Simulation summary

Formula & Space group & System & Method & Remark & Result & measured \\
\hline
Hf$_6$RhGa$_2$ & P$\bar{6}$2m & - & r2SCAN & - & G 65 GPa; tensile modulus 167 GPa & - \\
Ba8SrMg3Si6O24 & P31m & no spin & r2SCAN & - & volume 14.1 A^3/atom & - \\
CuGeO$_3$ & Pmma & - & HSE06 & - & ΔE$_f$ -1.33 eV/atom & - \\
NaSr$_4$CuSb$_2$Te$_2$ & Pmmn & - & r²SCAN+rVV10 & - & volume 31.9 A^3/atom & - \\
HfV$_4$O$_{12}$ & R$\bar{3}$ & - & r2SCAN & - & calculated density 3.46 g/cm³; energy relative to competing phases 27 meV atom⁻¹; atomisation energy per atom 6.19 eV/atom & - \\
Sr$_{23}$O$_{22}$(O$_2$)$_2$ & P4mm & - & r2SCAN & the magnetic order is undecided & site magnetic moment (max.) 0.30 μB; magnetic polarization J 0.03 T; energetic preference for ferromagnetism over the lowest-lying alternative ordering 0.0 meV per magnetic atom & - \\
Ga$_2$Si$_4$O$_{11}$ & P1 & non-spin-polarized & r²SCAN+U & - & ΔE$_f$ -2.78 eV/atom & - \\
Hf$_3$TaMo$_4$C$_8$ & P6$_3$/mmc & - & r2SCAN & - & G 204 GPa; tensile modulus 503 GPa & - \\
YAgGe$_2$Se$_4$ & Fmm2 & - & r²SCAN, without spin-orbit coupling, at 300 K & - & electron density-of-states effective mass 0.51 mₑ; hole density-of-states effective mass 1.16 mₑ & - \\
La4Pd2ThTe8 & C2 & - & HSE06 & - & calculated min. direct gap 1.16 eV & - \\
RbHf$_8$N$_9$ & P$\bar{3}$m1 & - & r2SCAN & - & ΔE$_f$ -1.77 eV/atom & - \\
Ni$_2$CuH$_3$ & I4/mmm & - & r2SCAN & - & volume 6.5 A^3/atom & - \\
(001)-oriented Ba$_5$Bi$_2$S$_2$ surface & Cmc2$_1$ & - & r²SCAN+rVV10 & may be polar & specific surface energy 0.54 J/m2 & - \\
Nb6In3C4 & P-6m2 & - & r2SCAN & - & net magnetization 0.00 μ_B/atom & - \\
Ta$_3$S$_2$ & I4/mmm & - & r²SCAN+D4 & - & calculated density 11.46 g/cm³; energy relative to competing phases 144 meV atom⁻¹; DOS(E$_F$) 0.35 per eV per atom & - \\
2H-YCuO2 & P63/mmc & - & r²SCAN+U & - & net magnetization 0.00 μ_B/atom & - \\
(010)-oriented Li$_3$MgBeAl$_7$Sb$_4$Te$_8$ surface & P1 & - & r²SCAN+rVV10 & - & specific surface energy 0.39 J/m2 & - \\
wurtzite InSb & P63mc & - & HSE06 & - & calculated min. direct gap 0.37 eV; calculated E$_g$ (with SOC) 0.11 eV & InSb (sphalerite, F-43m): band gap = 0.18 eV (at Γ); InSb (zincblende, F-43m): band gap = 0.17 eV (300 K) \\
K$_3$Sc$_7$Zr$_3$S$_{15}$ & Cm & - & PBEsol & - & calculated density 3.22 g/cm³; energy relative to competing phases 38 meV atom⁻¹; DOS(E$_F$) 0.27 per eV per atom & - \\
(11$\bar{2}$1)-oriented Ba$_3$Ca$_4$H$_{12}$BrCl surface & P$\bar{6}$ & - & r2SCAN & - & specific surface energy 0.47 J/m2 & - \\
Mo$_3$(P$_2$O$_7$)$_2$ & P$\bar{1}$ & - & r²SCAN+U & - & volume 12.6 A^3/atom & - \\
(010)-oriented K$_2$MgH$_4$ surface & Pnma & - & r2SCAN & - & specific surface energy 0.24 J/m2 & - \\
FeB3 & P63/mmc & - & r2SCAN & - & site magnetic moment (max.) 2.07 μB; magnetic polarization J 0.79 T; unsigned degree of spin polarisation at E$_F$ 36 %; energetic preference for ferromagnetism over the lowest-lying alternative ordering 14 meV per magnetic atom & - \\
(11$\bar{2}$0)-oriented 4H-InAs surface & - & - & r²SCAN+rVV10 & - & E$_{vac}$ − E$_{VBM}$ 5.24 eV & InAs (F-43m): ionisation energy = 5.3 eV (photoemission threshold) \\